{"compound": "Zn2MnPN4", "space_group": "Fmm2", "system": "Si substituting for P, 1 in 4", "method": "PBEsol+DMFT", "largest lasting moment of a d shell in the paramagnet [μB]": 3.945, "largest instantaneous moment of a d shell [μB]": 4.052}
{"compound": "BaSrCrNbO6", "space_group": "F-43m", "method": "WC", "remark": "not the ground state", "net magnetic moment [μB/atom]": 0.30}
{"compound": "RbH2OF", "space_group": "Pnma", "system": "(010) surface, 4.1 Å film", "method": "vdW-DF3-opt2", "remark": "doubtful: the cells may differ in a second way, such as a distortion that only some of them made, so their differences needn't come from the stated change", "electron affinity [eV]": 1.51}
{"compound": "GaBP2", "space_group": "Pm, No. 6", "system": "neutral Li_i, 24-site supercell, all Δμ = 0 relative to the elemental phases", "method": "DFT-HSE06", "remark": "doubtful: it includes the strain energy of another functional's geometry", "formation energy [eV]": 1.13}
{"compound": "Y-Cu-Pd-Au compound Y9Cu2Pd22Au3", "space_group": "P1, No. 1", "system": "widely separated impurity pair", "method": "SG4", "density of states within about 0.4 eV of the Fermi level [states/eV per atom]": 0.456}
{"compound": "cesium praseodymium zinc telluride (CsPrZnTe3)", "space_group": "Cmcm, No. 63", "system": "S_Te (6-fold site), 16.7% S substitution", "method": "DFT-PBEsol", "lattice constant a [Å]": 4.375, "lattice constant b [Å]": 16.40, "lattice constant c [Å]": 11.42, "mean distance from the doped site to its 2 nearest neighbours [Å]": 2.556, "change in volume per atom [%]": -6.417}
{"compound": "Mg-Cu-Zn compound MgCu2Zn10", "space_group": "P-1, No. 2", "system": "neutral V_Cu, 26 atoms per supercell", "method": "DFT-r2SCAN", "mean outward shift of the defect site's first shell of neighbours [Å]": -0.064, "largest shift of a host atom [Å]": 0.137}
{"compound": "VGe2O6", "space_group": "C2/c, No. 15", "system": "(001) facet, d_slab = 7.8 Å", "method": "HSE12s", "largest spin moment on one atom [μB]": 1.658}
{"compound": "Mn2LaBSi2", "space_group": "P4/mmm, No. 123", "system": "C_B, substituted fraction x = 1/4", "method": "DFT-PBEsol", "substitution energy [eV]": 0.24}
{"compound": "francium thallium fluoride (Fr4TlF5)", "space_group": "I4, No. 79", "system": "O_F (5-fold site), substituted fraction x = 1/15", "method": "DFT-HSE06", "theoretical widest gap near the Fermi level [eV]": 2.821, "theoretical gap between filled and empty levels [eV]": 2.531, "net spin moment of the cell [μB]": 1, "largest spin moment on one atom [μB]": 0.606}
{"compound": "Ti-Cu-Zn compound Ti3CuZn2", "space_group": "P4/mmm, No. 123", "system": "(110) facet, d_slab = 5.9 Å", "method": "HSE03", "remark": "doubtful: it includes the strain energy of another functional's geometry", "surface energy [J/m2]": 1.83}
{"compound": "HgAg4Ge2S7", "space_group": "Cc, No. 9", "method": "r²SCANh", "theoretical widest gap near the Fermi level [eV]": 1.561, "theoretical gap between filled and empty levels [eV]": 1.561}